Calculated properties

monoclinic hafnium dioxide (No. 14), H_i–N_i pair, M_tot = 1 μ_B at q = +1, M_tot = 0 μ_B at q = 0, metastable state at q = 0; DFT-HSE06 (remark: one charge is never the lowest (negative U); such values missed their lab check); relaxation energy in charge state +1, from the equilibrium geometry of charge state 0: 1.40 eV; S (q = +1, from the q = 0 geometry): 37; effective phonon energy at charge +1, +1/0 configuration coordinate: 34 meV; relaxation energy in charge state 0, from the equilibrium geometry of charge state +1: 1.51 eV; S (q = 0, from the q = +1 geometry): 38; effective phonon energy at charge 0, +1/0 configuration coordinate: 36 meV
diamond cubic Si (Fd-3m), As on Si's site next to C on Si's site, net spin 1 μB at charge 0 and 0 μB at charge -1; DFT-r2SCAN (remark: the pair isn't bound at some charges; such values missed their lab check); relaxation energy in charge state 0, from the equilibrium geometry of charge state -1: 0.11 eV; S (q = 0, from the q = -1 geometry): 3.8; effective phonon energy at charge 0, 0/-1 configuration coordinate: 30 meV; relaxation energy in charge state -1, from the equilibrium geometry of charge state 0: 0.11 eV; S (q = -1, from the q = 0 geometry): 3.6; effective phonon energy at charge -1, 0/-1 configuration coordinate: 31 meV
β-Si3N4 (P63/m), As on Si's site, net spin 1 μB at charge 0 and 0 μB at charge -1, in a metastable form at charge 0; HISS (remark: it has rearranged away from the named sites; one charge is never the lowest (negative U); such values missed their lab check); relaxation energy in charge state 0, from the equilibrium geometry of charge state -1: 0.99 eV; S (q = 0, from the q = -1 geometry): 12; effective phonon energy at charge 0, 0/-1 configuration coordinate: 74 meV; relaxation energy in charge state -1, from the equilibrium geometry of charge state 0: 1.04 eV; S (q = -1, from the q = 0 geometry): 12; effective phonon energy at charge -1, 0/-1 configuration coordinate: 83 meV
low quartz (silicon dioxide), Mg_Si–Sn_Si pair, total magnetization (μB): 0 for q = 0, 1 for q = -1; DD-r2SCAN (remark: it has rearranged away from the named sites; a lower electronic state was found; such values missed their lab check); relaxation energy in charge state 0, from the equilibrium geometry of charge state -1: 4.84 eV; relaxation energy in charge state -1, from the equilibrium geometry of charge state 0: 4.51 eV
4H-silicon carbide, H_i defect, total magnetization (μB): 0 for q = +1, 1 for q = 0; HISS (remark: one charge is never the lowest (negative U); such values missed their lab check); relaxation energy in charge state +1, from the equilibrium geometry of charge state 0: 2.93 eV